DFT results

We ran Boltzmann equation in r²SCAN on As$_{2}$CaO$_{6}$ (No. 193) (temperature: 300) and found that its mean lattice thermal conductivity at 300 K by the Boltzmann equation in r2SCAN is 18.80 W/(m K), its lattice thermal conductivity in r2SCAN at 300 K in the worst direction is 8.30 W/(m K), its ratio of the best direction's lattice thermal conductivity to the worst's at 300 K by the Boltzmann equation in r2SCAN is 2.88, its mean width of the phonons, as a share of their frequency, at 300 K by the Boltzmann equation in r2SCAN is 0.83 % and its share of the lattice thermal conductivity that is tunnelling between modes at 300 K by the Boltzmann equation in r2SCAN is 2.50 %.